Computed values

amorphous InGaZnO4 of low density (4.75 g/cm³), In atom (neighbours O at 2.07, 2.09, 2.09, 2.11 and 2.26 Å; nearest metal Ga at 3.34 Å; 2.65 Å from the defect) at interstitial H (charge +1; as a hydroxyl; nearest metals In at 2.5 Å, In at 2.5 Å, Zn at 2.6 Å, In at 2.7 Å and In at 2.7 Å) by r2SCAN ΔSCF (remark: not checked against measurements; a learned potential made the glass; without the cell's charged background, about 0.2 eV higher per unit of positive charge) => In 3d BE shift vs. mean In BE of the defect-free film 0.20 eV
am-In2O3, In atom (with a share of the trapped electrons; neighbours O at 2.19, 2.21, 2.32, 2.36 and 2.38 Å; nearest metal In at 2.89 Å; 3.18 Å from the defect) at interstitial H (charge -1; as a hydroxyl; nearest metals In at 2.7 Å, In at 2.7 Å, In at 2.8 Å, In at 3.0 Å and In at 3.1 Å) by HSE06 ΔSCF on r2SCAN geometries (remark: not checked against measurements; a learned potential made the glass; it may ionize in a larger cell; metals trap two of the electrons, and in HSE06 such forms are almost never as stable as charge +1; without the cell's charged background, about 0.2 eV higher per unit of positive charge) => In 3d BE shift vs. mean In BE of the defect-free film -0.30 eV
amorphous In-Ga-Zn oxide (In:Ga:Zn = 3:1:2), In atom (with a share of the trapped electrons; neighbours O at 2.15, 2.21, 2.21 and 2.25 Å; nearest metal In at 3.01 Å; 1.31 Å from the defect) at an O vacancy (charge 0; the missing O was bonded to 3 In; nearest metals In at 1.3 Å, In at 1.9 Å, In at 2.6 Å, In at 3.6 Å and Zn at 3.8 Å) by HSE06 ΔSCF on r2SCAN geometries (remark: not checked against measurements; a learned potential made the glass) => In 3d BE shift vs. mean In BE of the defect-free film -0.29 eV
In-Zn-O in the amorphous phase (In:Zn at. ratio 5:1), In atom (neighbours O at 2.10, 2.13, 2.25, 2.32 and 2.38 Å; nearest metal In at 3.32 Å; 4.0 Å from the defect) at an O vacancy (charge +2; the missing O was bonded to 4 In; nearest metals In at 2.1 Å, In at 2.2 Å, In at 2.3 Å, In at 2.3 Å and In at 3.4 Å) by r2SCAN ΔSCF (remark: not checked against measurements; a learned potential made the glass; includes a lasting rearrangement of the glass; without the cell's charged background, about 0.2 eV higher per unit of positive charge) => In 3d BE shift vs. mean In BE of the defect-free film 0.57 eV
amorphous indium gallium zinc oxide with an atomic ratio of In:Ga:Zn = 4:2:3, In atom (with a share of the trapped electrons; neighbours O at 2.10, 2.18, 2.21 and 2.22 Å; nearest metal Ga at 2.91 Å; 4.66 Å from the defect) at interstitial H (charge -1; as a hydroxyl; nearest metals Ga at 2.4 Å, Zn at 2.5 Å, Ga at 2.8 Å, Ga at 2.9 Å and In at 3.0 Å) by HSE06 ΔSCF on r2SCAN geometries (remark: not checked against measurements; a learned potential made the glass; it may ionize in a larger cell; metals trap two of the electrons, and in HSE06 such forms are almost never as stable as charge +1; includes a lasting rearrangement of the glass; without the cell's charged background, about 0.2 eV higher per unit of positive charge) => In 3d BE shift vs. mean In BE of the defect-free film -0.67 eV
In-Ga-O in the amorphous phase (In:Ga at. ratio 1:1), In atom (neighbours O at 2.04, 2.06, 2.09 and 2.23 Å; H at 1.87 Å; nearest metal Ga at 3.00 Å; 1.87 Å from the defect) at an O vacancy holding one H (charge +1; as H on metal; the missing O was bonded to 3 In; nearest metals In at 2.0 Å, In at 2.1 Å, In at 2.5 Å, Ga at 3.2 Å and In at 3.5 Å) by LAK ΔSCF on r2SCAN geometries (remark: not checked against measurements; a learned potential made the glass; without the cell's charged background, about 0.2 eV higher per unit of positive charge) => In 3d BE shift vs. mean In BE of the defect-free film 0.12 eV
amorphous HfO2 on amorphous InGaZnO4, In atom (bonded to 5 O at 2.07 to 2.21 Å; 2.6 Å from the defect's centre; 4.5 Å into the amorphous InGaZnO4 from the interface) at an O vacancy (charge +2; 5.2 Å into the amorphous InGaZnO4 from the interface) in a stack by HSE06 ΔSCF (remark: atoms' shifts narrowly missed their lab check; one small model of the interface; includes a wider rearrangement of the stack; atoms move off their sites) => indium 3d binding energy minus its average over the interior of the amorphous InGaZnO4 lacking the defect 0.32 eV
amorphous indium gallium zinc oxide with an atomic ratio of In:Ga:Zn = 2:1:1, In atom (with a share of the trapped electrons; neighbours O at 2.10, 2.14 and 2.26 Å; nearest metal Zn at 2.76 Å; 4.51 Å from the defect) at an O vacancy holding one H (charge -1; as H on metal; the missing O was bonded to 2 Ga and 1 Zn; nearest metals Ga at 1.7 Å, Ga at 1.9 Å, Zn at 2.4 Å, Ga at 2.6 Å and Ga at 3.7 Å) by LAK ΔSCF on r2SCAN geometries (remark: not checked against measurements; a learned potential made the glass; the structure isn't a minimum in HSE06; metals trap two of the electrons, and in HSE06 such forms are almost never as stable as charge +1; without the cell's charged background, about 0.2 eV higher per unit of positive charge) => In 3d BE shift vs. mean In BE of the defect-free film -0.12 eV